Simulation summary

Within HISS, the N_O defect in melt-quenched amorphous InGaZnO4 (quench rate: 270 K/ps) (on a fourfold-coordinated O site with Ga (1.83, 1.99 Å) and In (2.21, 2.45 Å) neighbors in the defect-free host) (remark: a learned potential made the glass; not checked against measurements, and a related check on crystals missed; one site in one model; may include the glass's own relaxation) is found to have a (1+/1-) transition level below the conduction band of 1.48 eV and a (1+/1-) transition level above the valence band of 1.70 eV.